rhombohedral F6RaSn (space group R-3), P = 12 GPa | r2SCAN (remark: without LO-TO splitting) | ω_max(Γ): 605 cm^-1
rhombohedral Hf2Mo2V (space group R-3m), +1.2% [11-20] uniaxial strain | PET-OMAD-S (machine-learned potential) | V/N: 17 A^3/atom
orthorhombic zinc germanium nitride (space group Pna21), -1% [100] uniaxial strain | HSE06 | calculated smallest valence-to-conduction band gap at the same k-point: 3.247 eV; vs observed: unstrained ZnGeN2 (orthorhombic, Pna21): band gap 3.3 eV
hexagonal C2Nb4SSn (space group P-6m2) | MS2 | V/N: 15 A^3/atom
orthorhombic Al2InNP2 (space group Imm2), +1.5% (001) biaxial strain | HSE06 | calculated smallest valence-to-conduction band gap at the same k-point: 1.776 eV
monoclinic Se2Te (space group C2), -2% [010] uniaxial strain | PET-OMat-S+D3(BJ) (machine-learned potential) (remark: doubtful: it relaxed to a cell whose proportions differ from the given one's by over 8%) | V/N: 27 A^3/atom
RbCdP (space group P63/mmc) | GAM (remark: without LO-TO splitting) | ω_max(Γ): 232 cm^-1
rhombohedral AsNb2P (space group R3m) | PBEsol | formation enthalpy: -0.7 eV atom⁻¹